Computed values

Cd₂HgS₂Se (Cm)
functional: Stillinger-Weber (force field)
remark: without LO-TO splitting
maximum zone-center phonon frequency (no LO-TO splitting): 365 cm-1

TlIn₃PAs₃ (Amm2)
functional: PET-MAD-S 1.6 (machine-learned potential)
remark: without LO-TO splitting
maximum zone-center phonon frequency (no LO-TO splitting): 287 cm-1

D022-TiGa3 (I4/mmm)
functional: PW91
density of states within about 0.2 eV of the Fermi energy: 0.378 states/eV per atom
Fermi velocity averaged over the Fermi surface: 5.360 10⁵ m/s

Sn (Cmcm)
functional: DFT (PBEsol)
density of states within about 0.4 eV of the Fermi energy: 0.092 states/eV per atom

ScTaO₄ (P-1), +1% uniaxial strain along [100]
functional: DFT (PBEsol)
static dielectric constant κ: 20

WSeTe, 2D sheet, +1.2% biaxial strain in its plane
functional: Stillinger-Weber (force field)
strain energy per atom: 3.844 meV atom⁻¹
mean in-plane 2D stress (positive = tensile): 1.460 N/m

Ge₃Si₅ (Amm2), -2.4% uniaxial strain along [010], other dimensions held
functional: SevenNet-l3i5 (machine-learned potential)
strain energy per atom: 5.687 meV atom⁻¹
uniaxial stress (+ tensile, − compressive): -3.565 GPa

RbBiV2O7 (Pmc21)
functional: PBE+U
net spin moment: 0.0 μB per atom

Nb2O5 (I4/mmm)
functional: HSE06@PBE
theoretical electronic band gap: 2.9 eV
measured: Nb2O5 (phase not stated): band gap = 3.4 eV (approximate)

HfZr₂TiO₈ (P-4m2)
functional: r2SCAN meta-GGA
remark: doubtful: it includes the strain energy of another functional's geometry
E_f: -3.6 eV/atom

ZrN (P63/mmc)
functional: DFT-LDA
density of states within about 0.2 eV of the Fermi energy: 0.253 states/eV per atom

Zr₅C₂N₃ (C2/m)
functional: SevenNet-0 (machine-learned potential)
remark: without LO-TO splitting
maximum zone-center phonon frequency (no LO-TO splitting): 579 cm-1

MgFeF₄ (Cmmm), -1.5% uniaxial strain along [001]
functional: DFT (PBEsol)
net spin moment: 0.7 μB per atom

Sn₃MoSe₈ (P-6m2)
functional: HSE06 hybrid DFT
theoretical electronic band gap: 0.0 eV

CdHgSSe (P3m1), -3% biaxial strain in the (0001) plane, other dimensions held
functional: Stillinger-Weber (force field)
remark: without LO-TO splitting
maximum zone-center phonon frequency (no LO-TO splitting): 362 cm-1

GaSiGe2 (P1), P1 order with 62% unlike pairs
functional: DFT-LDA
theoretical electronic band gap: 0.0 eV